r2SCAN gives tetragonal Sc2Mg2Cu2AuZn (#115) an absorptive part of the interband relative permittivity at 0.5 eV of 102, an absorptive part of the interband relative permittivity at 0.75 eV of 48, an absorptive part of the interband relative permittivity at 1 eV of 27, an absorptive part of the interband relative permittivity at 1.25 eV of 18, an absorptive part of the interband relative permittivity at 1.5 eV of 11 and an absorptive part of the interband relative permittivity at 2 eV of 7.0. r2SCAN predicts that tetragonal Sc5Zr4Zn (#123) (remark: metallic, and in good metals electrons carry most of the heat) has a B/G ratio of 1.86, a speed of sound (longitudinal) of 5.08 km/s, a transverse acoustic velocity of 2.84 km/s, an average speed of sound of 3.17 km/s, a ΘD of 333 K and a κL,min of 0.75 W/mK. r2SCAN predicts that rhombohedral GdYN2 (#166) has a distance between the nearest yttrium and nitrogen atoms of 2.46 angstrom and a distance between the nearest gadolinium and nitrogen atoms of 2.48 angstrom. r2SCAN+rVV10 predicts that rhombohedral Rb3SrIn3I8 (#166) has a mean net atomic charge of Rb from Bader analysis of 0.82 e, a mean net atomic charge of Sr from Bader analysis of 1.54 e, a mean net atomic charge of In from Bader analysis of 0.65 e and a mean net atomic charge of I from Bader analysis of -0.74 e.